Computed values

The Ga-K pair (Ga_{Si}–K_{i}) in alpha-quartz O2Si [P3_221, #154] (charge +1, spin 1/2, about C1 symmetry, nucleus: K with 8 O at 2.42 to 3.07 Å, part of the defect, 3.27 Å from the atom with the most spin) was studied in r2SCAN on HSE06 geometries (remark: HSE06, which gave the structure, may spread the hole too far; the isotropic part lacks core polarization), where its ³⁹K isotropic hyperfine coupling constant A_iso equals -0.28 MHz and its anisotropic ³⁹K hyperfine constant b (A∥ = a + 2b) equals 0.05 MHz.